Calculated properties

Formula & Space group & Case & Theory & Remark & Highest stable charge state [e] & Lowest stable charge state [e] \\
\hline
ZnInGaO4 & R3m & Se on O's site, on the 3a site with 1 Ga + 3 Zn neighbours at a mean 1.98 Å & r2SCAN with HSE06 band edges & a lower state may be missing; a further charge may be stable & 6 & 0.00 \\
zincblende indium arsenide & F$\bar{4}$3m & Na interstitial (Na$_{\mathrm{i}}$) & r2SCAN+rVV10 with HSE06 band edges & a lower state may be missing; this method missed its lab check & 1 & 0.00 \\